DFT results

LaRh2Cu4 (I4/mmm), neutral La vacancy, 28-atom cell
functional: HSE06
remark: doubtful: the cells may be in different spin or electronic states, so their differences needn't come from the stated change
DOS within ~0.4 eV of EF: 0.556 states/eV per atom

NbTa2Hf3C6 (P-1), point defect C_i⁰, 24 atoms/cell
functional: PBEsol
DOS within ~0.4 eV of EF: 0.253 states/eV per atom

AgZnIn (P3m1), Cd substituting for In, 1 in 9
functional: r²SCAN+SOC
remark: doubtful
DOS within ~0.4 eV of EF: 0.284 states/eV per atom

A15 Cr, point defect Mg_Cr (12-fold site), Mg doping level: 6.25%
functional: HSE06
DOS within ~0.4 eV of EF: 0.488 states/eV per atom

Al2Nb5TiC4 (P-3m1), point defect Nb_Ti⁰, 48 atoms/cell
functional: HSE06
DOS within ~0.4 eV of EF: 0.234 states/eV per atom

LaPdGeP (P4/nmm), neutral La vacancy, 32-atom cell
functional: r²SCAN+rVV10
DOS within ~0.4 eV of EF: 0.480 states/eV per atom

Ti4Ga2CN (P-3m1), V substituting for Ti (next to 3 C), 1 in 16
functional: HSE06
DOS within ~0.4 eV of EF: 0.290 states/eV per atom

Li5CaZn5Sn (Cm)
functional: r²SCAN
DOS within ~0.4 eV of EF: 0.339 states/eV per atom
isotropic shear modulus μ (Hill approximation): 16.13 GPa
Young's modulus E in the Hill approximation: 41.75 GPa
highest phonon frequency at q = 0 for the cell used in the calculation: 388.9 cm^-1
Poisson's ratio (Voigt–Reuss–Hill average): 0.294
isotropic aggregate VP: 3.669 km/s